Calculated properties

At the DD-PBE0 level, BLiO3Sr (space group P21/c, no. 14) shows a calculated widest gap in the density of states around E_F of 8.014 eV and a calculated energy gap between occupied and unoccupied states of 8.014 eV. When BLiO3Sr (P21/c) is measured, the optical gap is 5.81 eV (powder, sol-gel phosphor host, Gd-doped samples studied, diffuse reflectance).

According to rMS-RPBEl, OS3Sc2Sr (space group Cmc21, no. 36) (remark: doubtful: it includes the strain energy of another functional's geometry) has a formation energy per atom of -2.21 eV per atom.